Be<sub>2</sub>GaN<sub>2</sub>Cl (space group P-6m2, no. 187)
functional: PET-OMAD-S+D3(BJ) (machine-learned potential)
average volume per atom: 9.6 A^3/atom

MoFeNi<sub>2</sub> (space group Pmmm, no. 47), +3% biaxial strain parallel to (001), zero out-of-plane strain
functional: PBEsol
total magnetic moment per atom: 0.00 μB/atom

lanthanum yttriate (LaYO<sub>3</sub>) (space group P3m1, no. 156)
functional: SevenNet-0 (machine-learned potential)
average volume per atom: 15.3 A^3/atom

bismuth trisulfide (Bi<sub>2</sub>S<sub>3</sub>), free-standing 2D crystal, under an in-plane biaxial strain of +1%
functional: r²SCAN
ionization energy: 6.16 eV